Computed values

| crystal | system | functional | remark | result |
|---|---|---|---|---|
| Mg and Ta co-doped wurtzite GaN (8.33% and 4.17% of cation sites, respectively) | stress-free, one quasi-random Ga42Mg4Ta2N48 cell | DFT-PBEsol | not checked against measurements | static dielectric constant in the c-plane, strain-clamped 10.42; clamped static relative permittivity along the c axis 11.65 |
| wz-GaN with Sc on 16.7% of all cation sites, ordered into alternate cation layers along c | stress-free, Ga40Sc8N48 cell | DFT-r2SCAN | not checked against measurements | static dielectric constant in the c-plane, strain-clamped 10.29; clamped static relative permittivity along the c axis 11.51 |
| Zn and Zr co-doped wurtzite AlN (8.33% and 8.33% of cation sites, respectively) | stress-free, one quasi-random Al40Zn4Zr4N48 cell | DFT (LDA) | - | static dielectric constant in the c-plane, strain-clamped 9.18; clamped static relative permittivity along the c axis 12.23 |
| wurtzite BeO doped with 16.7% Mg on the cation sites | stress-free, one quasi-random Be40Mg8O48 cell | r²SCAN+rVV10 | not checked against measurements | static dielectric constant in the c-plane, strain-clamped 7.18; clamped static relative permittivity along the c axis 8.45; ε∞,⊥ 2.94; high-frequency dielectric constant parallel to the c axis 2.99 |
| wurtzite AlN co-doped with 12.5% Mg and 12.5% Hf on the cation sublattice, with the dopants filling adjacent basal planes one after another | stress-free, Al36Mg6Hf6N48 cell | DFT (LDA) | - | static dielectric constant in the c-plane, strain-clamped 9.09; clamped static relative permittivity along the c axis 10.18 |
| wurtzite AlN with Ga on 16.7% of the cation sites | stress-free, one quasi-random Al40Ga8N48 cell | DFT (LDA) | - | static dielectric constant in the c-plane, strain-clamped 8.32; clamped static relative permittivity along the c axis 9.66 |
| wurtzite AlN with 2.08% Si on the cation sublattice and 2.08% C on the anion sublattice | stress-free, one quasi-random Al47SiCN47 cell | DFT-r2SCAN | - | static dielectric constant in the c-plane, strain-clamped 7.85; clamped static relative permittivity along the c axis 9.29 |
| Zn and Zr co-doped wurtzite AlN (8.33% and 8.33% of cation sites, respectively) | (0001) film at -1% biaxial strain, one quasi-random Al40Zn4Zr4N48 cell | DFT-r2SCAN | not checked against measurements | static dielectric constant in the c-plane, strain-clamped 8.73; clamped static relative permittivity along the c axis 11.48 |
| w-Zn0.67Mg0.33O with 2.08% Se on the anion sublattice | stress-free, one quasi-random Zn32Mg16O47Se cell | r²SCAN+rVV10 | not checked against measurements | static dielectric constant in the c-plane, strain-clamped 7.43; clamped static relative permittivity along the c axis 8.49 |
| Mg and Hf co-doped wurtzite AlN (4.17% and 4.17% of cation sites, respectively) | stress-free, one quasi-random Al44Mg2Hf2N48 cell | DFT (LDA) | - | static dielectric constant in the c-plane, strain-clamped 8.32; clamped static relative permittivity along the c axis 10.18 |
| Zn and Si co-doped wurtzite AlN (16.7% and 16.7% of cation sites, respectively) | (0001) film at -2% biaxial strain, one quasi-random Al32Zn8Si8N48 cell | DFT-r2SCAN | not checked against measurements | static dielectric constant in the c-plane, strain-clamped 8.17; clamped static relative permittivity along the c axis 9.44 |
| Mg and Hf co-doped wurtzite AlN (16.7% and 16.7% of cation sites, respectively) | (0001) film at 0% biaxial strain, one quasi-random Al32Mg8Hf8N48 cell | DFT-r2SCAN | not checked against measurements | static dielectric constant in the c-plane, strain-clamped 8.92; clamped static relative permittivity along the c axis 11.90 |